DFT results

compound, space group, method, remark, formation enthalpy [eV/atom], measured
ZrNbCSi, R3m, PET-OMAD-S (machine-learned potential), -, -0.68, -
CuPt-ordered Ga2PAs, -, DFT (PBEsol), -, -0.35, -
EuY2O4, Fd-3m, PBE+U, -, -3.75, -
AsSb3Se2Te4, Pm, PBE+D3(BJ), -, -0.12, -
MoSeTe, P63mc, vdW-DF-cx, -, -0.41, -
Dy8Fe5C12, C2/m, DFT (PBE), -, -0.21, -
Hf2NbTi5Si8, Pmm2, vdW-DF-cx, doubtful: it includes the strain energy of another functional's geometry, -0.54, -
Ta2W3N5, Cm, r2SCAN meta-GGA, -, -0.63, -
SrAl2SnO6, Imm2, MACE-MPA-0 (machine-learned potential), -, -2.62, -
Sr2ZrTiO6, Pmm2, r2SCAN meta-GGA, doubtful: it includes the strain energy of another functional's geometry, -3.53, -
beta-silicon carbide, -, DFT (PBEsol), doubtful: it includes the strain energy of another functional's geometry, -0.27, "formation enthalpy = -62.7 kJ/mol (3C, 298 K)"
HfSn3S6Se2, Cm, MACE-MPA-0 (machine-learned potential), -, -0.65, -
WTeO6, Pmmn, DFT (PBE), doubtful: it includes the strain energy of another functional's geometry, -1.11, -
ferroelectric orthorhombic zirconium dioxide, -, DFT-LDA, doubtful: it includes the strain energy of another functional's geometry, -3.87, ZrO2 (phase not stated): formation enthalpy = -1100 kJ/mol (298 K)
YGa5N6, C2/m, PET-OMat-S (machine-learned potential), -, -0.28, -
Cu2TaNbO6, R-3, DFT (PBEsol), -, -2.04, -
In4P3Sb, P3m1, optB88-vdW, -, -0.15, -
InS, P63/mmc, PBE+D3(BJ), -, -0.59, "InS (Pnnm): formation enthalpy = -140.6 kJ/mol, or -0.7286 eV/atom (298 K)"
GeAs2S2Te2, Imm2, DFT (PBE), -, 0.04, -
Li4CuInSn2, R-3m, PET-MAD-S 1.6 (machine-learned potential), -, -0.25, -
Mg5ZnO6, Cmmm, r2SCAN meta-GGA, -, -2.80, -
Ge5S2Se3, Immm, DFT (PBE), -, -0.23, -
Hf3Ge2, P4/mbm, r2SCAN meta-GGA, -, -0.76, -
Cd2AsI, R3m, DFT-LDA, -, -0.28, -